Computed values

When O solute at the (11-24)[1-100] STGB in hcp Ru (segregant areal density 1.55 nm^-2) is calculated with RPBE (remark: the same calculation in r2SCAN missed its lab check), the minimum segregation energy over all sites, relative to the most stable bulk Ru site (negative if bound) is -1.83 eV.
We ran r2SCAN+rVV10 on initially bare Pt(110), after adsorbing 6.9 Cl per nm² (0.87 nm² cell) (remark: from a provisional projection; its electronic state is in doubt; r2SCAN+rVV10's magnetism here may be an artefact) and found that its mean ICOHP per Cl-Pt bond, added Cl with 2 Pt neighbors is -2.14 eV and its ICOBI bond index of the Cl–Pt bonds, averaged over added Cl with Pt coordination number 2 is 0.33.
When an isolated pair of neutral Li and Sr atoms (lowest electronic state found) is calculated with scalar-relativistic r2SCAN, the E_HOMO at R = 0.1 Å is -3.85 eV, the E_HOMO at R = 0.125 Å is -3.75 eV, the E_HOMO at R = 0.15 Å is -3.71 eV, the E_HOMO at R = 0.2 Å is -3.76 eV, the E_HOMO at R = 0.25 Å is -3.85 eV and the E_HOMO at R = 0.3 Å is -3.80 eV.
When gaseous SiF(NHMe) (name: fluoro(methylamido)silicon) is calculated with PBE0-D3(BJ)//ωB97X-D3(BJ) (remark: not checked against measurements), the vertical ionization energy is 9.36 eV and the adiabatic ionisation potential (AIP) is 8.92 eV.
We ran harmonic transition-state theory on optB88-vdW//rev-vdW-DF2 on the reaction Al(N(CH3)2)Cl* → AlCl* + N(CH3)2* on Al-terminated θ-CuAl2(001) (remark: the same calculation in rev-vdW-DF2 missed its lab check on barriers; the surface itself rearranges; a lower minimum than the products' lies just after the saddle) and found that its lg(k_rev/s⁻¹) at 300 °C, site-normalised, unit coverages is 11.2.
When an O atom (bonded to 2 In, 1 Ga and 1 Zn; 3.22 Å from the defect) at an O vacancy (charge +2; the missing O was bonded to 2 In, 1 Ga and 1 Zn; nearest metals In at 2.3 Å, In at 2.3 Å, Zn at 2.5 Å, Ga at 2.9 Å and In at 3.3 Å) in amorphous InGaZnO_x (In/Ga/Zn molar ratio 5/1/3) is calculated with LAK on r2SCAN geometries (remark: such values missed their lab check; a learned potential made the glass; the structure isn't a minimum in HSE06; includes a lasting rearrangement of the glass), the NQCC C_Q for ¹⁷O is 2.41 MHz.
We ran r2SCAN meta-GGA on a tungsten-on-aluminum antisite defect (W_Al) in hexagonal Al5W in P6_322 (Wyckoff multiplicity 2, site symmetry 3.2, lowest such configuration found) and found that its Ω_rel (supercell size: 216 sites) is -0.2 Å3.
When the reaction La* + 3 F* + THF(g) → La vacancy + LaF3(THF)(g) at a top La atom (originally bonded to 9 F) on LaF3 (0001) surface (lateral cell area of 1.33 nm²) is calculated with ωB97M-V//r2SCAN+rVV10 (remark: not checked against measurements), the ΔE_overall per atom removed is 5.43 eV.